First-principles data

- Fe5Sn (P-3m1), double counting: fixed, bands: pbesol, kelvin: 600: PBEsol+DMFT at 600 K with a fixed double counting, paramagnetic paramagnet's gap by DMFT 0.0 eV, paramagnet's largest lasting local moment along one axis by DMFT 2.36 μB, largest instantaneous local moment along one axis by DMFT 2.63 μB
- Ti2MoMn (Fm-3m), double counting: fixed, bands: r2scan, kelvin: 600: r2SCAN+DMFT at 600 K with a fixed double counting, paramagnetic paramagnet's gap by DMFT 0.0 eV, lasting local moment by DMFT 1.34 μB, instantaneous local moment by DMFT 2.36 μB